Computed values

Calculations on ordered Ba₀.₅Sr₀.₅O₂ (P1̄) with r2SCAN yield a volume of 15.7 Å³ per atom.
Calculations on a Cuᵢ center in Pb₃Ge₂O₁₀ (C2/m) with r2SCAN yield a volume that one added Cu atom takes up of 22.5 Å³ and a change of the cell's net moment with one Cu atom added of 0.98 μB.
Calculations on Ca₁₈OsO₁₉ (R3̄) with HSE06 yield a calculated band gap of 3.38 eV.
With r2SCAN, we obtain for BaRh₂Sn (P6₃/mmc) a calculated band gap of 0.00 eV.